Calculated properties

Compound	Space group	Method	Remark	Highest phonon wavenumber at q = 0 (without LO–TO splitting) [cm^-1]
Bi<sub>4</sub>Se<sub>4</sub>Sn	No. 12	GFN1-xTB (tight binding)	without LO-TO splitting	183
Fe3Co	Immm	MACE-MPA-0 (machine-learned potential)	without LO-TO splitting	281
B<sub>2</sub>Ni<sub>3</sub>Pt<sub>2</sub>	No. 12	MACE-MPA-0 (machine-learned potential)	without LO-TO splitting	511
Ca<sub>3</sub>O<sub>6</sub>Ta	No. 12	MACE-MPA-0 (machine-learned potential)	without LO-TO splitting	676
HfTi2N3	P21/m	DFT (PBEsol)	without LO-TO splitting	611
Ag<sub>2</sub>F<sub>6</sub>Pt	No. 164	PET-MAD-S 1.6 (machine-learned potential)	without LO-TO splitting	568
Y3Ni3Sn	Cmcm	DFT (r2SCAN)	without LO-TO splitting	221
Li<sub>4</sub>Na<sub>2</sub>O<sub>6</sub>U	No. 164	PBEsol+U+D3(BJ)	without LO-TO splitting	761